crystal, case, theory, remark, result
amorphous Si3N4 with 4.3 F and 4.3 NH per nm², "F atom (bonded to Si of the surface) of reacted WF6 (split into F5W (on N) and F (on Si)), coverage 0.86 per nm²", HSE06 ΔSCF on r2SCAN+rVV10 geometries, "not checked against measurements; one small patch, and a learned potential made the glass; the surface is metastable, as it has a lower form; other products may be lower", F 1s core-electron binding energy shift (ΔCEBE) relative to F bound to W in an isolated WF6 molecule -2.32 eV
"HfO2 (amorphous, 6.7 surface OH per nm²)", "F atom (bonded to Cl; one of 2 alike) of intact adsorbed ClF3, coverage 0.84 per nm²", r2SCAN ΔSCF on r2SCAN+rVV10 geometries, "not checked against measurements; one small patch, and a learned potential made the glass; at best metastable, as a reacted form is lower; less sure, as electrons probably drifted into a level that the hole pulls down", "F 1s BE shift from the 2-atom average of F bonded to Cl in gas-phase ClF3 -5.00 eV; final-state (screening) contribution to the F 1s binding-energy shift relative to F bonded to Cl in gaseous ClF3, averaged over 2 such atoms -2.40 eV"